Calculated properties

rev-vdW-DF2//r²SCAN+rVV10 gives the reaction H2O(g) + CH3* → OH* + CH4(g) (exchange with a surface group; the molecule's H atom bonds to the surface group's C atom, and the rest of the molecule stays on the surface) at a surface In atom on otherwise clean InN(11-20) surface (a neighbouring N bears H, 1.40 nm² cell) (remark: not checked against measurements) an activation energy with respect to the adsorbed reactant of 1.20 eV and an ETS − E(separated reactants) of -0.04 eV. a mean-field microkinetic model on rev-vdW-DF2 (worse than guessing on published processes) predicts that thermal ALD of RuAl on Al-terminated RuAl(100) from Ru(EtCp)2, then Al(C2H5)3 (doses: 10 Pa for 2 s then 100 Pa for 10 s, with 5 s purges) (remark: this model missed its lab check; depends on steps whose barriers are unknown; the model has no sink for the precursor's carbon, so any that stays limits growth; the cycles deposit an excess of the co-reactant's metal; the co-reactant alone keeps depositing its own metal) has a net number of Al atoms deposited per unit area per cycle at 400 °C of 450000 atoms/nm² and a net number of Ru atoms deposited per unit area per cycle at 400 °C of 0.00 atoms/nm². PW6B95-D3(BJ)//ωB97X-D3(BJ) predicts that GaHF2 + SiH4 → GaH2F + SiH3F (gas-phase ligand exchange) (remark: not checked against measurements) has a ΔH_rxn at 298 K of -34.9 kJ mol⁻¹. PBEsol ΔSCF on r²SCAN+rVV10 geometries gives a Cl atom (in Cl4W; bonded to W, and to Si of the surface) of reacted WCl5 (split into Cl4W (on Ni and Si) and Cl (on Si)) on clean NiSi(010) (Pnma setting, b the shortest axis) (coverage 0.89 per nm²) (remark: not checked against measurements; the thin slab distorts; the surface is metastable, as it has a lower form; other products may be lower) a Cl 2p3/2 BE shift (after adding the work function of the surface without adsorbates, reference: Cl attached to H in HCl vapor) of -3.49 eV. HSE06 on r²SCAN geometries gives a Zn atom (neighbours O at 1.91, 1.94 and 2.03 Å; H at 1.65 Å; nearest metal Zn at 2.86 Å; 1.65 Å from the defect) at interstitial H (charge -1; as H on metal; nearest metals Zn at 1.7 Å, Zn at 1.7 Å, Zn at 2.1 Å, Zn at 2.6 Å and In at 3.1 Å) in a-In-Zn-O (cation ratio In:Zn = 1:5) (remark: such values missed their lab check; a learned potential made the glass; usually not the lowest form at this charge) a ⁶⁷Zn quadrupole coupling C_Q (eQV_zz/h) of -19.0 MHz and an EFG tensor asymmetry of 0.60. DD-RSH-CAM predicts that C substituting for As in ordered AlSb0.5As0.5 (P-4m2, #115) (an ordered alloy) (remark: spin-orbit coupling matters here, and is left out; may be too deep; this method missed its lab check) has an E(0/-) - E_VBM of 0.16 eV and an E_CBM - E(0/-) of 1.27 eV. r²SCAN ΔSCF on r²SCAN+rVV10 geometries predicts that a Cl atom (bonded to Ta; Cl-Ta 2.37 Å; one of 4 alike) of intact adsorbed TaCl5 on F-terminated Si(100)-(2×1) (one F per dimer atom) (coverage 0.85 per nm²) (remark: not checked against measurements) has a Cl 2p3/2 core-level shift vs. the mean of the 5 Cl atoms bonded to Ta in gas-phase TaCl5 of -1.23 eV, a ΔEIS(Cl 2p3/2) relative to Cl bonded to Ta in gaseous TaCl5, averaged over 5 such Cl atoms of 0.29 eV and a chlorine 2p3/2 shift, final-state (screening) part, relative to Cl bonded to Ta in gaseous TaCl5, averaged over 5 such atoms of -1.52 eV. r²SCAN gives silver (Fm-3m, #225) (in shear on (001) along [110], other stresses relaxed) (remark: past the first instability in r2SCAN) a shear-induced dilatation at 14% shear strain of 1.5 %, a shear-induced dilatation at 17.5% shear strain of 2.2 %, a shear-induced dilatation at 21% shear strain of 2.9 % and a shear-induced dilatation at 24.5% shear strain of 3.6 %. PBE0-D3(BJ)/SMD//B3LYP-D4 predicts that the reaction of HF with Ge(OH)3–OGe(OH)3 (model compound for GeO2) that cleaves the Ge–O linkage in aqueous solution (1 further explicit water, etchant at 1 mol/L, associative path) (remark: this method missed its lab check) has a Gibbs energy change ΔG for forming the prereaction complex from the separated reactants at 25 °C of 11.2 kJ mol⁻¹, a ΔG‡(TS1) vs. separated reactants (Ge–F formation + H transfer, 25 °C) of 37.5 kJ mol⁻¹, a G_rel of the 1st intermediate (adduct, T = 25 °C, referenced to separated reactants) of 25.5 kJ mol⁻¹, a Gibbs free energy change from the separated reactants to the second intermediate, an adduct, at 25 °C of 10.9 kJ mol⁻¹, a G_rel of the 3rd TS (2 H transfers, T = 25 °C, separated reactants as reference) of 35.3 kJ mol⁻¹ and a G_rel of the 3rd intermediate (adduct, T = 25 °C, zero at isolated reactants) of 16.3 kJ mol⁻¹. r²SCAN on r²SCAN+rVV10 geometries gives a freestanding (-111)-oriented monoclinic ZrO2 (P21/c) thin film with a thickness of 6 cation layers (bare, doped with 1 La for Zr and 1 F for O per 44 Å² cell, dopants in the middle layers) (remark: not checked against measurements) a La doping energy relative to hexagonal La2O3 and HF as reactants and monoclinic ZrO2 and H2O as products of 0.050 eV per La and a magnitude of the doping-induced change in the vacuum-level step of 0.38 eV. r²SCAN+rVV10 predicts that polar orthorhombic (Pca21) ZrO2 with Sc on 6.25% of the cation sites and W on 3.12% of the cation sites (stress-free, one quasi-random Zr29Sc2WO64 cell, lowest unconstrained path found for polarization reversal in 32 formula units) has a volume per cation site at the transition state of 33.99 Å3 and a calculated band-gap energy (at the transition state) of 3.37 eV. HISS predicts that F interstitial near the amorphous HfO2/amorphous InGaZn4O7 interface (4.6 Å into the amorphous HfO2 from interface 1, bonded to 2 Hf at charge +1, bonded to 3 Hf at charge -1, Fermi level at the VBM of amorphous InGaZn4O7, against F2 molecules) (remark: one site in one model; not checked against measurements) has an E_form(q = -1) of 0.26 eV.